Simulation summary

Formula & Symmetry & Case & Functional & DOS near EF (about ±0.2 eV) [states/eV per atom] \\
\hline
Ba2Au2SnAs & P-6m2 & - & HSE06 & 0.428 \\
HfZr2Se2Te4 & Cm & two-dimensional structure, 1 ML & GAM & 0.240 \\
Nb2VC2 & C2/m & (001)-oriented surface, 11.0 Å thick & r²SCAN+D3(BJ)-ATM+SOC & 0.592 \\
MgHf2Zr & P4mm & (110) surface, 10.9 Å film & rev-vdW-DF2 & 1.198 \\
Sc3PdGa2 & - & (101) film, about 9 Å thick ({310} on the underlying cubic axes), with Al for the outermost Ga & r²SCAN & 0.747 \\
Ir4Rh & I4/m & (110) surface, 12.8 Å film & r²SCAN+SOC & 1.139 \\
La2Cu3Si & P63/mmc & (10-10) surface, 9.5 Å film & r²SCAN+rVV10 & 0.567 \\
La5NiTe2 & Pbam & (010)-oriented surface, 6.3 Å thick & GGA-PBEsol & 1.196 \\
CaCu2In & Pmma & (001)-oriented surface, 14.3 Å thick & HISS & 0.376 \\
La2Zn3Al6 & P-62m & (10-10) surface, 13.4 Å film & GGA-PBEsol & 0.557 \\
YAlSi & - & (110)-oriented slab, thickness: approx. 7 Å, indexing: ordered cell, substitution: In for outermost Al & GGA-PBEsol & 0.467 \\
Pd8CuGe2 & Immm & (001) surface, 5.7 Å film & HSE06 & 0.443 \\